Simulation summary

## CaSiCl<sub>6</sub> [R-3]
DFT-HSE06 results
calculated smallest direct gap: 4.989 eV
hole mass (harmonic mean over directions): 4.718 m_e

## Zn4SeTe2S [Cm], -0.8% uniaxial strain along [001]
DFT-PBEsol results
calculated smallest direct gap: 0.886 eV

## chalcopyrite silver aluminium telluride, at 3 GPa
DFT-HSE06 results
calculated smallest direct gap: 2.312 eV
experiment: AgAlTe2 (chalcopyrite, I-42d) at ambient pressure: band gap 2.27 eV (direct)

## C<sub>6</sub>H<sub>14</sub>N<sub>2</sub>Te<sub>10</sub> [P-1], -2.4% uniaxial strain along [100], other dimensions held
HISS+SOC results
calculated smallest direct gap: 1.707 eV